Simulation summary

Crystal	System	Functional	Remark	¹⁷O NMR quadrupolar coupling parameter C_Q [MHz]	Electric-field-gradient (EFG) asymmetry η
InGaZnO₄ in the amorphous phase	O atom (neighbours Ga at 1.91 Å (which has 5 O), In at 2.10 Å (5 O), In at 2.17 Å (6 O); 2.4 Å from the defect) at an O vacancy holding one H (charge +1; as H on metal; the missing O was bonded to 1 In and 3 Ga; nearest metals Ga at 2.0 Å, Ga at 2.3 Å, Ga at 2.4 Å, In at 2.5 Å and Ga at 3.7 Å)	LAK on r2SCAN geometries	such values missed their lab check; a learned potential made the glass	5.93	0.18